Calculated properties

When perovskite (KTaO3)_8 containing 6 substitutional Nb at Ta positions (monoclinic Cm, one special quasirandom structure, stress-free, pseudocubic axes a ≤ b ≤ c) is calculated with DFT (LDA) (remark: the same calculation in PBEsol on the r2SCAN+rVV10 structure missed its lab check; one mode may be slightly unstable), the optical permittivity along a is 5.86, the optical permittivity along b is 5.86 and the optical permittivity along c is 5.71.